DFT results

1. t-HfO₂ (112) slab in vacuum (P42/nmc, 8 cation layers), orientation given for a 3.6 × 3.6 × 5.2 Å bulk cell, each surface carrying 3 adsorbed H₂O per 36 Å²: r2SCAN on r2SCAN+rVV10 geometries (remark: not checked against measurements) E_rel of the parent crystal (reference: bulk monoclinic P21/c) 147.5 meV per cation
2. substrate-free ZrO₂ film with a thickness of 8 cation layers, cut parallel to the (011) plane of the polar Pca21 crystal, polarization along c, NH₃ adsorbed on both sides, 3 per side per 38 Å² surface cell: r2SCAN on r2SCAN+rVV10 geometries (remark: not checked against measurements) E_rel of the parent crystal (reference: bulk monoclinic P21/c) 50.0 meV per cation
3. t-Hf₀.₅Zr₀.₅O₂ (110) slab in vacuum (P42/nmc, 4 cation layers), indexed on a 3.6 × 3.6 × 5.2 Å cell, Hf and Zr in alternate planes, in-plane lattice relaxed, with areas as cut, bare, held to its symmetry: PBEsol on r2SCAN+rVV10 geometries (remark: not checked against measurements) E_rel of the parent crystal (reference: bulk monoclinic P21/c) 106.6 meV per cation